Computed values

Formula & System & Functional & ¹³C isotropic hyperfine parameter a$_{iso}$ [MHz] & Dipolar ¹³C hyperfine coupling constant T (A∥ = a$_{iso}$ + 2T) [MHz] & Spin density integrated over the atom's Voronoi cell [electrons] \\
\hline
cubic diamond (carbon) & $\mathrm{N_{i}}$, charge 0, spin 1/2, about C2v symmetry, nucleus: C with 4 C at 1.50 to 1.55 Å, 3.54 Å from the atom with the most spin, mean of 4 alike & DD-PBE0 on HSE06 geometries & 9.73 & 1.21 & 0.008 \\